Computed values

tetragonal Au$_4$Ag$_4$Sn (No. 139)
functional: HSE06 hybrid DFT
remark: doubtful
D(E) averaged from about 0.2 eV below to about 0.2 eV above E$_F$: 0.195 states/eV per atom

orthorhombic Mg$_8$AuAl$_2$ (No. 71), (001) face, 14.3 Å film
functional: BEEF-vdW
remark: doubtful
D(E) averaged from about 0.2 eV below to about 0.2 eV above E$_F$: 0.411 states/eV per atom

Nb6Mo5Al (Immm), (001) surface, 13.6 Å film
functional: HSE06 hybrid DFT
D(E) averaged from about 0.2 eV below to about 0.2 eV above E$_F$: 0.594 states/eV per atom

V4CrIr5 (P4/mmm), (101) surface, 10.7 Å film
functional: r2SCAN-L
D(E) averaged from about 0.2 eV below to about 0.2 eV above E$_F$: 0.981 states/eV per atom

trigonal Co$_3$Si$_2$ (No. 164)
functional: HISS
D(E) averaged from about 0.2 eV below to about 0.2 eV above E$_F$: 0.213 states/eV per atom

tetragonal Ru$_2$PtCuAl$_2$ (No. 123), (110) face, 8.5 Å film
functional: GAM
D(E) averaged from about 0.2 eV below to about 0.2 eV above E$_F$: 1.002 states/eV per atom

NdAl2Ge2 (#164)
functional: TM
D(E) averaged from about 0.2 eV below to about 0.2 eV above E$_F$: 0.660 states/eV per atom
spin polarization near the Fermi level: 64.27 %
maximum site-projected spin moment: 3.125 μB

hexagonal NiIn$_6$Bi$_2$ (No. 189), (10$\bar{1}$0) face, 6.9 Å film
functional: HSE06 hybrid DFT
remark: doubtful
D(E) averaged from about 0.2 eV below to about 0.2 eV above E$_F$: 0.362 states/eV per atom

WSi$_2$C$_3$, film with its surfaces parallel to the (010) planes, about 14 Å thick (on the ordered crystal's own axes), with Ge for the outermost C
functional: r2SCAN meta-GGA
D(E) averaged from about 0.2 eV below to about 0.2 eV above E$_F$: 0.292 states/eV per atom

tetragonal GdRu$_4$Sn$_6$ (No. 121), (100) face, 10.2 Å film
functional: HSE06 hybrid DFT
D(E) averaged from about 0.2 eV below to about 0.2 eV above E$_F$: 0.338 states/eV per atom
spin polarization near the Fermi level: 6.14 %
maximum site-projected spin moment: 7.149 μB

AuCu$_2$Sn$_4$, film with its surfaces parallel to the (0001) planes, about 9 Å thick (on the ordered crystal's own axes)
functional: r2SCAN meta-GGA
D(E) averaged from about 0.2 eV below to about 0.2 eV above E$_F$: 0.396 states/eV per atom

rhombohedral Y$_2$SiSe (No. 166)
functional: DFT (PBEsol)
D(E) averaged from about 0.2 eV below to about 0.2 eV above E$_F$: 0.266 states/eV per atom
average v$_F$: 4.555 10⁵ m/s
G$_H$: 41.97 GPa
VRH Young's modulus: 105.7 GPa
elastic modulus C$_{11}$: 119.3 GPa
elastic modulus C$_{12}$: 44.34 GPa

Hf4AuZnC2 (P-6m2), (11-20) surface, 8.1 Å film
functional: r2SCAN meta-GGA
D(E) averaged from about 0.2 eV below to about 0.2 eV above E$_F$: 0.532 states/eV per atom

cubic IrRhZnSn (No. 216)
functional: HSE06 hybrid DFT
D(E) averaged from about 0.2 eV below to about 0.2 eV above E$_F$: 0.364 states/eV per atom
average v$_F$: 4.963 10⁵ m/s

tetragonal Ta$_2$Pt (No. 139)
functional: OFR2
D(E) averaged from about 0.2 eV below to about 0.2 eV above E$_F$: 0.970 states/eV per atom
average v$_F$: 3.881 10⁵ m/s

LaYIrGa, film with its surfaces parallel to the (010) planes, about 10 Å thick (on the ordered crystal's own axes), with Sn for the outermost Ga
functional: HSE06 hybrid DFT
D(E) averaged from about 0.2 eV below to about 0.2 eV above E$_F$: 0.516 states/eV per atom

rhombohedral V$_2$Ru$_3$Ge$_2$ (No. 160), (11$\bar{2}$0) face, 4.1 Å film
functional: HSE06 hybrid DFT
D(E) averaged from about 0.2 eV below to about 0.2 eV above E$_F$: 0.247 states/eV per atom

rhombohedral GeP (No. 166), ultrathin sheet, 3 layers
functional: rVV10
D(E) averaged from about 0.2 eV below to about 0.2 eV above E$_F$: 0.066 states/eV per atom

rhombohedral BaPtZnIn (No. 160), (11$\bar{2}$0) face, 9.0 Å film
functional: DFT (PBEsol)
remark: doubtful
D(E) averaged from about 0.2 eV below to about 0.2 eV above E$_F$: 0.616 states/eV per atom

Mg4La5Al (P4/mmm)
functional: DFT (PBEsol)
D(E) averaged from about 0.2 eV below to about 0.2 eV above E$_F$: 0.993 states/eV per atom
G$_H$: 21.15 GPa
VRH Young's modulus: 53.61 GPa
elastic modulus C$_{11}$: 49.06 GPa
elastic modulus C$_{12}$: 33.97 GPa
elastic modulus C$_{13}$: 32.58 GPa

monoclinic Ni$_2$Al$_5$ (No. 15), (001) face, 9.9 Å film
functional: r2SCAN meta-GGA
D(E) averaged from about 0.2 eV below to about 0.2 eV above E$_F$: 0.355 states/eV per atom

TiAg2 (P6/mmm), (10-11) surface, 11.1 Å film
functional: optB86b-vdW
D(E) averaged from about 0.2 eV below to about 0.2 eV above E$_F$: 0.960 states/eV per atom

monoclinic FePd$_6$Zn$_5$ (No. 12), (100) face, 13.0 Å film
functional: HSE06 hybrid DFT
D(E) averaged from about 0.2 eV below to about 0.2 eV above E$_F$: 0.227 states/eV per atom
spin polarization near the Fermi level: -1.44 %
maximum site-projected spin moment: 3.589 μB

monoclinic BaAg$_3$Sb$_2$ (No. 12), (110) face, 8.8 Å film
functional: HISS
D(E) averaged from about 0.2 eV below to about 0.2 eV above E$_F$: 0.129 states/eV per atom

monoclinic Ru$_3$Pt$_2$Ag (No. 8)
functional: mBEEF
D(E) averaged from about 0.2 eV below to about 0.2 eV above E$_F$: 1.051 states/eV per atom

orthorhombic Th$_2$Al$_2$C$_3$ (No. 58), (010) face, 11.5 Å film
functional: r2SCAN+SOC
D(E) averaged from about 0.2 eV below to about 0.2 eV above E$_F$: 0.181 states/eV per atom

TiTa4W5 (P4/mmm), (110) surface, 6.8 Å film
functional: HSE06 hybrid DFT
D(E) averaged from about 0.2 eV below to about 0.2 eV above E$_F$: 0.760 states/eV per atom

hexagonal VSn$_2$ (No. 180), (0001) face, 9.7 Å film
functional: HSE12
D(E) averaged from about 0.2 eV below to about 0.2 eV above E$_F$: 0.338 states/eV per atom
spin polarization near the Fermi level: -46.79 %
maximum site-projected spin moment: 2.755 μB

monoclinic Ru$_2$Ir$_3$Co$_2$ (No. 12)
functional: vdW-DF-cx
D(E) averaged from about 0.2 eV below to about 0.2 eV above E$_F$: 1.245 states/eV per atom
spin polarization near the Fermi level: -1.86 %
maximum site-projected spin moment: 1.117 μB

La$_2$PdGa$_{10}$, film with its surfaces parallel to the (101) planes, about 13 Å thick (on the ordered crystal's own axes), with Ge for the outermost Ga
functional: DFT (PBEsol)
D(E) averaged from about 0.2 eV below to about 0.2 eV above E$_F$: 0.329 states/eV per atom

LaAu3Ge (Cm), (010) surface, 9.7 Å film
functional: HSE06 hybrid DFT
D(E) averaged from about 0.2 eV below to about 0.2 eV above E$_F$: 0.313 states/eV per atom

Cu3Au-type VIr$_3$, (311) face, 3.4 Å film
functional: DFT-LDA
D(E) averaged from about 0.2 eV below to about 0.2 eV above E$_F$: 1.459 states/eV per atom